DFT results

According to RPBE on r2SCAN+rVV10 geometries, Mg (single atom) / free-standing pristine hexagonal SiO2 bilayer (remark: not checked against measurements) has a trans-sheet penetration energy barrier measured from the as-landed position of 1.79 eV. At the rev-vdW-DF2 on r2SCAN+rVV10 geometries level, Mo single atom + V_Se(top) in free-standing 1H-MoSe2 monolayer (remark: not checked against measurements; the top is a crossing of two electronic states; from below, a trap on the path costs more to leave; assumes that the spin changes freely) shows a penetration barrier from above, relative to the landing site of 2.89 eV. According to r2SCAN+rVV10, isolated W atom on substrate-free 1H-MoTe2 single layer with a through-thickness Te divacancy, one Te atom missing from each face at the same lateral site (remark: not checked against measurements; the top is a crossing of two electronic states; leaving the opening costs more) has a trans-sheet penetration energy barrier measured from the as-landed position of 0.95 eV. At the rev-vdW-DF2 on r2SCAN+rVV10 geometries level, In single atom + V_Se(top) in free-standing 1H-MoSe2 monolayer (remark: not checked against measurements) shows a penetration barrier from above, relative to the landing site of 5.50 eV and an out-of-plane diffusion barrier across the sheet from the bottom side, from the landing site of 4.81 eV.